With r2SCAN+rVV10, we obtain for a shorted capacitor of polar (Pca21) Hf0.5Zr0.5O2 (111) between Ru(0001) electrodes (6 cation planes thick, ordered alloy, hcp Ru strained to fit the film, abrupt single-domain model, polarization counted from cubic fluorite, with 1 O removed for each outermost cation at its top interface, polarized toward the top interface, at the interface that the polarization points toward) (remark: not checked against measurements) a surface density of contacts between the film's Zr and the electrode's Ru of 22.1 per nm², a d_min(Zr_film–Ru_electrode) of 2.51 Å, an average contact length d_avg from zirconium in the film to ruthenium in the electrode of 3.14 Å, a surface density of contacts between the film's Hf and the electrode's Ru of 17.7 per nm², a d_min(Hf_film–Ru_electrode) of 2.68 Å and an average contact length d_avg from hafnium in the film to ruthenium in the electrode of 3.01 Å.